Computed values

TaPd2Pt5 (I4/mmm) | DFT-r2SCAN | states at the Fermi level 0.91 per eV per atom
Bi<sub>4</sub>SnSr<sub>2</sub> (P-4m2) | r²SCAN+rVV10 | mean Bader charge (Sr) 1.36 e | mean Bader charge (Sn) -0.04 e | mean Bader charge (Bi) -0.67 e
Ni9AlB8 (Cmcm) | DFT-r2SCAN | volume 8.4 Å³ per atom
Sr2Ir3PtSi4 (P-4m2) | DFT-r2SCAN | volume 17.7 Å³ per atom
Ga<sub>2</sub>Rh<sub>5</sub>Fe (I4/mmm) | DFT-r2SCAN | formation energy -0.38 eV per atom
Pd<sub>4</sub>La<sub>3</sub>Si<sub>2</sub> (C2/m) | DFT-r2SCAN | formation energy -0.92 eV per atom
Al<sub>4</sub>CuRu<sub>3</sub> (Pmmm) | DFT-r2SCAN | field gradient Vzz (Cu) 5.03 ×10²¹ V/m² | field gradient's asymmetry (Cu) 0.20 | quadrupole coupling size (Cu) 26.8 MHz | highest NQR line (Cu) 13.5 MHz
manganese(IV) carbonate (Mn(CO<sub>3</sub>)<sub>2</sub>) (P2<sub>1</sub>/c) | DFT-HSE06 | calculated band gap 2.95 eV